DFT results

CaHf(BO3)2 (space group R-3) | DFT-r2SCAN | atomization energy per atom with SOC 6.95 eV per atom
La₃WN₅ (lanthanum tungsten nitride) (space group I4/mcm, no. 140) | DFT-r2SCAN | atomization energy per atom with SOC 6.22 eV per atom
TaS₄ (tantalum sulfide) (space group C2/c, no. 15) | r²SCAN+rVV10 | atomization energy per atom with SOC 4.72 eV per atom
Ca2TaN3 (space group Cmc21) | DFT-r2SCAN | atomization energy per atom with SOC 5.82 eV per atom